ωB97M-V/SMD//B3LYP-D4 run on first intermediate in the aqueous cleavage of the Ge-N bond of GeF3-NH2 (a cluster model of the oxidised surface of a nitride of Ge) by water, 3 further explicit waters, in pure water, associative path; at this point: adduct finished: Wiberg bond index of the Ge–N bond to the leaving group = 0.85, central Ge atomic charge (IAO) = 1.84 e, IAO charge on the leaving N = -0.95 e, bond order (Wiberg) of the new Ge–O linkage = 0.45
ωB97M-V/SMD//B3LYP-D4 run on second transition state in the aqueous cleavage of the Ge-N bond of GeF3-NHGe(OH)3 (a cluster model of the oxidised surface of a nitride of Ge) by H2O2 (keeping its O-O bond), 3 further explicit waters, etchant at 1 mol/L, associative path; at this point: H transfer finished: Wiberg bond index of the Ge–N bond to the leaving group = 0.81, central Ge atomic charge (IAO) = 1.83 e, IAO charge on the leaving N = -1.09 e